Task: estimate the r2SCAN result for Y3Sc3RhSi2 in Amm2.
Answer: net magnetic moment 0.0 μB per atom

Task: estimate the r2SCAN+rVV10 result for monoclinic Pt(SO4)2 in C2/m (absolute temperature 600 K).
Answer: frequency below which heat is carried (50%) 72 cm-1

Q: What does r2SCAN+SOC give for orthorhombic Zr3Co2Ru in Cmmm?
A: The orbital moments (spins along c, Ru) is 0.008 μB, the orbital moments (spins along a, Co) is 0.054 μB and the orbital moments (spins along a, Ru) is 0.004 μB.

Task: estimate the r2SCAN result for TiCo3 on top of 6H-SiC (0001).
Answer: interface energy 1.47 J/m²

Q: What does r2SCAN+U give for triclinic FeV4O12 in P1?
A: The theoretical band gap is 1.3 eV.

Task: estimate the r2SCAN+SOC result for GdSeCl in Pmmn.
Answer: orbital moments (spins along c, Gd) 0.021 μB and orbital moments (spins along [1 0.62 0], Gd) 0.019 μB

Q: What does HSE06+SOC give for holes in MgHg4S5 in I-4m2?
A: The Seebeck coefficient at 300 K (doping 1e+18 per cm³) is 561 μV/K, the Seebeck coefficient at 300 K (doping 1e+19 per cm³) is 364 μV/K, the Seebeck coefficient at 300 K (doping 1e+20 per cm³) is 179 μV/K and the Seebeck coefficient at 300 K (doping 1e+21 per cm³) is 45 μV/K.

Q: What does r2SCAN give for ScIrAu2 in P4/mmm?
A: The field gradient Vzz (Ir) is -11.9 ×10²¹ V/m² and the field gradient's asymmetry (Ir) is 0.00.

Task: estimate the r2SCAN with HSE06 band edges result for a Ba_Sn center in cubic BaSnO3 (at the allowed chemical potentials that minimize its formation energy).
Answer: formation energy with Fermi level in mid gap 5.64 eV

Q: What does r2SCAN give for orthorhombic V5Al8 in Fmm2?
A: The energy above hull is 44 meV/atom.

Task: estimate the r2SCAN result for tetragonal Ti2CrPt in P4/mmm.
Answer: field gradient Vzz (Pt) -25.4 ×10²¹ V/m² and field gradient's asymmetry (Pt) 0.00

Q: What does r2SCAN with HSE06 band edges give for a Sb_Sn center in chalcopyrite ZnSnN2 (remark: further charges may be stable)?
A: The transition level above valence band (+1/0) is 1.17 eV.

Q: What does r2SCAN give for the 197Au nuclear gamma resonance (NGR) spectrum of monoclinic Fe2Pd5Au2 in C2/m?
A: The quadrupole splitting (Au) is 0.86 mm/s, the field gradient Vzz (Au) is 8.07 ×10²¹ V/m² and the field gradient's asymmetry (Au) is 0.15.

Q: What does r2SCAN+U give for monoclinic RbCr3O8 in C2/m (absolute temperature 300 K)?
A: The median speed (heat carriers along the worst direction) is 1.6 km/s and the median lifetime (heat carriers along the worst direction) is 4.5 ps.

Task: estimate the r2SCAN result for orthorhombic Mg3PtAg in Cmcm.
Answer: field gradient Vzz (Pt) -3.53 ×10²¹ V/m² and field gradient's asymmetry (Pt) 0.18

Q: What does r2SCAN with HSE06 band edges give for interstitial vanadium in monoclinic Sr2VN3 in C2/c (at the allowed chemical potentials that minimize its formation energy)?
A: The formation energy with Fermi level at valence band top (charge +2) is 0.14 eV.

Task: estimate the r2SCAN with HSE06 band edges result for a Va_O center in rhombohedral Na3VO4·3H2O in R3 (3a site, fractional coordinates 0, 0, 0.81, growth limit where the defect forms most readily) (remark: further charges may be stable).
Answer: formation energy with Fermi level at valence band top (charge +2) -3.50 eV

Task: estimate the r2SCAN+rVV10 result for monoclinic Ga2Te2S in Cc.
Answer: rms displacement at 298 K (S, a) 0.130 Å, rms displacement at 298 K (S, b) 0.120 Å and rms displacement at 298 K (S, c) 0.166 Å

Q: What does HSE06+SOC give for electrons in YPtGe2 in Immm?
A: The Seebeck coefficient at 600 K (doping 1e+18 per cm³) is 7 μV/K, the Seebeck coefficient at 600 K (doping 1e+19 per cm³) is 7 μV/K and the Seebeck coefficient at 600 K (doping 1e+20 per cm³) is 7 μV/K.

Q: What does r2SCAN with HSE06 band edges give for an O_N center in triclinic Hf2ON2 in P1 (1a site, fractional coordinates 0.5, 0.26, 0.03, growth limit where the defect forms most readily) (remark: further charges may be stable)?
A: The formation energy with Fermi level at valence band top (charge +1) is -1.95 eV.

Q: What does r2SCAN+rVV10 with HSE06 band edges give for Fm-3m Co(100) on Cmc21 Bi2SiO5(100) (remark: this method failed a lab check: a barrier's change between two metals on one substrate)?
A: The electron barrier is 1.22 eV.

Q: What does r2SCAN with HSE06 band edges give for W on Ta's site in LaTa3O9 in Pnma (site 4a at 0 0 0, in the growth that favours it most) (remark: further charges may be stable)?
A: The formation energy with Fermi level at valence band top (charge +1) is -2.82 eV, the formation energy with Fermi level at valence band top (charge 0) is 0.46 eV, the formation energy with Fermi level at valence band top (charge -1) is 4.09 eV and the formation energy with Fermi level at valence band top (charge -2) is 8.17 eV.

Q: What does r2SCAN give for cubic BaF in I-43m?
A: The cohesive energy is 4.54 eV/atom, the states at Fermi level is 0.04 per eV per atom, the unenhanced Sommerfeld coefficient is 0.20 mJ/(mol K²) and the density is 3.79 g/cm³.

Task: estimate the r2SCAN result for half-Heusler NbCoSb in F-43m.
Answer: spin wave stiffness 728 meV Å² and exchange stiffness 5.5 pJ/m